DFT results

Ba2H2O2BrCl (space group P3m1), 2 + 2 superlattice / DFT (PBEsol) / volume: 22 Å3/atom
ordered Hf0.5Zr0.5WSi (space group Fmm2) / HSE06 hybrid DFT / volume: 16 Å3/atom
intermetallic BaMg2AuCd (space group I4mm) / DFT-LDA / density of states within about 0.4 eV of the Fermi energy: 0.647 states/eV per atom
ordered In0.5Ga0.5P0.5As0.25Sb0.25 (space group C2), 3 + 3 superlattice / TASK / hole eff. mass (directional harmonic avg.): 0.182 m₀